First-principles data

Q: What does HSE06 give for AuInGeO4 [I-4] (on the lattice of AgInGeO4) (remark: doubtful)?
A: The calculated direct band gap is 1.457 eV.

Task: estimate the BEEF-vdW result for ordered SnS1.5Te0.5 [P3m1].
Answer: mean atomic volume 28 Å3/atom

Q: What does GGA-PBEsol give for ordered AgAlS0.5Te0.5Se [C2] (+0.5% biaxial strain in the (001) plane)?
A: The mean atomic volume is 25 Å3/atom.

Q: What does GGA-PBEsol give for Hf2MoPd [P4/mmm]?
A: The formation enthalpy is -0.5 eV per atom.

Task: estimate the r²SCAN result for In3GaNAs3 [R3m].
Answer: mean atomic volume 24 Å3/atom

Task: estimate the r2SCAN+D3(BJ)-ATM result for YNaO2 [R-3m] (on the lattice of YCuO2) (remark: without LO-TO splitting).
Answer: highest optical phonon frequency at Γ 769 cm⁻¹

Task: estimate the LDA result for GaClBr2 [P1] (remark: doubtful: it includes the strain energy of another functional's geometry).
Answer: formation enthalpy -1.2 eV per atom

Task: estimate the GGA-PBEsol result for GeSn2C3 [P3m1].
Answer: C13 57.99 GPa, C33 340.5 GPa, C44 85.86 GPa, Poisson's ratio (Voigt–Reuss–Hill average) 0.222, HV (empirical estimate) 15.11 GPa and polycrystalline longitudinal sound velocity 6.531 km s⁻¹